First-principles data

Crystal & Symmetry & Method & Result \\
\hline
Ti$_3$MoC$_4$ & I4/mmm & r²SCAN & lattice constant a 4.317 Å; lattice constant c 8.676 Å; density 5.906 g/cm³; mean distance to the nearest neighbour 2.152 Å; shortest distance between two atoms 2.141 Å \\
Mg$_4$In$_3$ & P6$_3$/m & GGA-PBEsol & formation energy -0.08 eV/atom \\